Benchmark for perovskite KNiF3 (Pm-3m)

Curie-Weiss temperature. Calculations give -414 K with r2SCAN linear response, -290 K with r2SCAN+U fit to orders and -290 K with r2SCAN+U. Measurements give -851 K (fit above 650 K).

Band gap. Calculations give 1.06 eV with AM05, 0.18 eV with DFT (LDA), 1.30 eV with DFT-PBEsol, 6.20 eV with DFT-HSE06, 3.37 eV with MS2, 3.24 eV with DFT-r2SCAN, 1.55 eV with PBE+D3, 3.25 eV with r2SCAN+D4, 1.45 eV with optB86b-vdW, 1.46 eV with DFT-PBE, 5.28 eV with r2SCANh, 1.57 eV with BLYP, 7.00 eV with PBE0 and 1.40 eV with WC. Measurements give 6.2 eV (cubic perovskite, approximate value).

Longitudinal speed of sound. Calculations give 6.1 km/s with r2SCAN+U. In the lab it is 6.049 km/s (perovskite, 298 K, Hill average of measured single-crystal constants, ultrasonic pulse).